Calculated properties

Crystal; Space group; Theory; Magnetic moment [μB per atom]
La2AgSBr5; Pm; r2SCAN meta-GGA; 0.0